Crystal; System; Method; Distance from P to N (the 3 nearest N) [Å]; Stretching force constant between P and N (the 3 nearest N) [eV/Å²]; Distance from P to N (the 4th nearest N) [Å]; Stretching force constant between P and N (the 4th nearest N) [eV/Å²]
c-BN; P dopant on a B site (P_B), charge state +1, 1 unpaired electron; DFT-PBEsol; 1.65; 23.2; 1.74; 10.4